r²SCAN+rVV10 predicts that the (110) surface of orthorhombic ZnGeN2 (space group Pna21) has an ionization potential (IP) of 5.11 eV.